Calculated properties

Calculations on InSeCl7 [P1, No. 1] with rev-vdW-DF2 yield an energy of formation of -0.79 eV per atom.